Calculated properties

SevenNet-0 (machine-learned potential) gives neutral V_Si (site 4 of 8) in GeSi4 (Cm, no. 8) (supercell of 30 atoms, under germanium-rich conditions) an E_form of 1.43 eV. r²SCAN predicts that the (001) surface of CoTa2O6 (P42/mnm) (9.0 Å film) has an average nearest-neighbor distance of 1.881 angstrom, a geometric slab thickness excluding atomic radii of 8.357 angstrom and a min. internuclear distance of 1.869 angstrom. r2SCAN+SOC predicts that the rocksalt NZr(001) surface (Fm-3m, no. 225) (9.1-Å-thick slab) has a density of electronic states g(E) within roughly 0.2 eV on either side of the Fermi level of 0.467 states/eV per atom. WC gives the Fe3Mn2(100) surface (C2/m, no. 12) (10.4-Å-thick slab) (remark: doubtful) a theoretical energy gap of 0.00 eV. PET-OMat-S (machine-learned potential) gives Si3Sn (R3m, no. 160) a volume per atom of 23.9 Å³ per atom. GGA-PBEsol gives neutral V_Nb in D022 NbPd3 (I4/mmm, no. 139) (calculated in a cell of 36 atoms) a density of electronic states g(E) within roughly 0.4 eV on either side of the Fermi level of 0.573 states/eV per atom. MACE-MPA-0 (machine-learned potential) predicts that CoMoS2Se2 (Cm, no. 8) (remark: doubtful: it includes the strain energy of another functional's geometry) has an E_f of -0.44 eV atom⁻¹. GGA-PBE gives the 3C-CSi(110) surface (H-passivated thin film, t = 6.2 Å) an EA of 2.72 eV.